compound & space group & case & theory & remark & result \\
\hline
polar o-HfO$_{2}$ with 6.25% of the cations replaced by Ti & - & coherent with the (111) plane of the polar phase at -1% biaxial strain, in its own most stable orientation, one SQS supercell (Hf$_{30}$Ti$_{2}$O$_{64}$) & r2SCAN+rVV10 & - & Q$_{Bader}$(Ti), mean 2.36 e; Q$_{Bader}$(Hf), mean 2.73 e; Q$_{Bader}$(O), mean -1.35 e \\
polar o-Hf$_{0.5}$Zr$_{0.5}$O$_{2}$ with 6.25% of the cations replaced by Ti & - & (001) film, +1% epitaxial strain, one Hf$_{15}$Zr$_{15}$Ti$_{2}$O$_{64}$ SQS supercell & r2SCAN+rVV10 & - & Q$_{Bader}$(Ti), mean 2.36 e; Q$_{Bader}$(Hf), mean 2.73 e; Q$_{Bader}$(Zr), mean 2.69 e; Q$_{Bader}$(O), mean -1.35 e \\
titanium aluminide & P4/mmm & - & DFT (r2SCAN) & run without spin, though r2SCAN would give the crystal moments & mean net Bader charge per Ti atom 0.76 e; mean net Bader charge per Al atom -0.76 e \\
tetragonal P42/nmc HfO$_{2}$ with Ti substituting 9.38% of the cations & - & σ = 0, single SQS configuration, Hf$_{29}$Ti$_{3}$O$_{64}$ & r2SCAN+rVV10 & the tetragonal cell is distorted, and is tetragonal only on average & Q$_{Bader}$(Ti), mean 2.33 e; Q$_{Bader}$(Hf), mean 2.74 e; Q$_{Bader}$(O), mean -1.35 e \\